Computed values

Task: estimate the r2SCAN result for LaPtAgSn2 in P4/nmm.
Answer: per-atom electron population of the occupied La(5d) states 2.1, occupied La 5d band center relative to the Fermi level -2.26 eV, per-atom electron population of the occupied La(4f) states 0.2, occupied La 4f band center relative to the Fermi level -1.56 eV, per-atom electron population of the occupied Pt(5d) states 9.0 and occupied Pt 5d band center relative to the Fermi level -3.82 eV

Task: estimate the r2SCAN+rVV10 result for monoclinic C$_8$H$_8$CuN$_4$NaO$_2$Se$_4$ in P2$_1$/c, monoclinic.
Answer: per-atom electron population of the occupied N(2p) states 3.5, N 2p-band center vs. VBM (occupied states) -5.11 eV, per-atom electron population of the occupied H(1s) states 0.5, H 1s-band center vs. VBM (occupied states) -7.50 eV, per-atom electron population of the occupied Se(4p) states 4.2 and Se 4p-band center vs. VBM (occupied states) -2.89 eV